With PBEsol, we obtain for Sn substituting for Sc in ScBiO3 [R3c] (1 in 6) (remark: doubtful: it includes the strain energy of another functional's geometry) a substitution energy of 6.88 eV.
With r2SCAN, we obtain for Ti substituting for W (Ti(W)) in WGe₂ [No. 71] (under +0.8% of biaxial strain in the (100) plane, 1 in 9) (remark: doubtful: it includes the strain energy of another functional's geometry) a substitution energy of -1.49 eV.